Calculated properties

At the ωB97M-V//r2SCAN+rVV10 level, the ligand transfer F* + SiCl4 → Cl* + SiFCl3, which hands Cl to a top Al atom (originally bonded to 5 F; already with 1 Cl in place of as many F) on five-coordinate site of α-AlF3(01-12) (1.92 nm² slab cell) (remark: not checked against measurements; other bonds change too) shows a reaction energy (from the separated reactants to the adsorbed products, before desorption) of -0.37 eV.
According to r2SCAN, a Si dangling bond (backed by one Ge, one O and one Si) near the interface of HfO2/SiO2 on Si0.75Ge0.25(001) strained to Si (0.6 Å into the Si0.75Ge0.25 from interface 1, the upper (001) face of Si0.75Ge0.25 against SiO2, total charge +1, reaction: Si-H → H in one of that atom's back bonds) (remark: one path at one site in one model; the same calculation in HSE06 missed its lab check) has an energy of the transition state relative to the neutral passivated site alone and a hole at the valence edge of Si0.75Ge0.25 of 2.19 eV.